ScMnCo intermetallic in #74 | WC (remark: not the ground state; doubtful: it includes the strain energy of another functional's geometry) | formation energy -0.29 eV/atom
CuInPI in #24, +4.5% shear strain between [010] and [001] | HSE06 hybrid DFT (remark: doubtful: the step to a band edge, which was taken from another method's bands, may not hold here) | calculated band gap 1.01 eV
indium gallium aluminum phosphide (InGaAl4P6) in #21, +0.75% uniaxial strain along [010] | GLLB-SC | calculated band gap 2.71 eV
rutile niobium(IV) oxide | LAK (remark: doubtful: it includes the strain energy of another functional's geometry) | formation energy -2.85 eV/atom; vs experiment: formation enthalpy = -797 kJ/mol (rutile type)
MgSiPAs in R3m, +3% biaxial strain in the (0001) plane, other dimensions held | GGA-PBEsol | density of states within about 0.2 eV of the Fermi level 0.347 states/eV per atom | mean Fermi velocity 3.007 10⁵ m/s | mean in-plane stress, positive in tension 3.140 GPa
In3P2Sb in #156, +1% biaxial strain in the (0001) plane | GGA-PBEsol | volume 28.5 Å³/atom
TaNbMo2P4 in Imm2, -0.8% biaxial strain in the (100) plane | GGA-PBE | volume 15.1 Å³/atom
InGaNAs in P3m1 | PET-OMat-S (machine-learned potential) (remark: without LO-TO splitting) | highest zone-center phonon frequency 519 cm-1
FePd6Ag in P4/mmm | DFT-LDA | net magnetic moment 0.56 μB/atom
PbCd3Se4 in Cm | DFT-LDA (remark: doubtful: the k-points may have missed a band edge, or a crossing of bands) | mean electron effective mass 0.31 m_e
Ga8P3As5 in P2, -1.5% uniaxial strain along [100] | r2SCAN meta-GGA | longest distance from P to its first shell of neighbours 2.381 Å | mean transverse strain 0.330 %
TaSiC2 in P63mc | r2SCAN meta-GGA | lowest optical phonon at the zone centre (negative if imaginary) 71.03 cm⁻¹
Sc2InGaAl2N6 in C2 | GGA-PBEsol | volume 10.3 Å³/atom
α-rhombohedral elemental boron, +3.6% shear strain between [1-100] and [0001] | GGA-PBE | mean electron effective mass 0.68 m_e; vs experiment: unstrained B (β-rhombohedral, R-3m): electron mass = 4.5 m_e
L10 NiCu, +1% uniaxial strain along [110] | PET-OMat-S (machine-learned potential) | energy relative to the unstrained cell 0.371 meV/atom | uniaxial stress, positive in tension 1.056 GPa
tetragonal barium metatitanate in #99, +2.4% biaxial strain in the (110) plane | HSE06 hybrid DFT | calculated band gap 3.24 eV; vs experiment: unstrained BaTiO3 (perovskite, P4mm): band gap = 3.22 eV
Ca2Ni6P5 in I4/mmm | GGA-PBEsol | lattice constant a 3.825 Å | lattice constant c 23.59 Å | density 5.649 g/cm³ | mean distance to the nearest neighbour 2.352 Å | shortest distance from Ni to its first shell of neighbours 2.238 Å | longest distance from Ni to its first shell of neighbours 2.705 Å
pyrite-type PtP2 in Pa-3 | HSE06+D3(BJ)-ATM | calculated smallest direct gap 2.233 eV
CoAgAl2 intermetallic in #123 | PET-OMat-S (machine-learned potential) | shear modulus (Hill average) 36.25 GPa | Young's modulus (Hill average) 96.98 GPa | elastic constant C11 194.1 GPa | elastic constant C12 83.60 GPa | elastic constant C13 101.1 GPa | elastic constant C33 88.69 GPa
chalcostibite-type copper antimony diselenide, +3% biaxial strain in the (001) plane, other dimensions held | GGA-PBE | hole mass (harmonic mean over directions) 1.842 m_e | energy relative to the unstrained cell 11.19 meV/atom | mean in-plane stress, positive in tension 2.412 GPa
CdHg2Se3 in Imm2 | MACE-MPA-0 (machine-learned potential) | formation energy -0.35 eV/atom
TiSSe, nanosheet | HSEsol (remark: doubtful) | ionization energy 6.75 eV
ZnGePAs in #160, -1% biaxial strain in the (0001) plane | DFT-LDA | volume 20.4 Å³/atom
lithium hafnium oxide (Li8HfO6) in #148, -1.5% biaxial strain in the (0001) plane | GGA-PBEsol | lattice constant a 5.352 Å | lattice constant c 15.46 Å | density 4.286 g/cm³ | mean distance to the nearest neighbour 1.904 Å | shortest distance from Li to its first shell of neighbours 1.852 Å | longest distance from Li to its first shell of neighbours 2.600 Å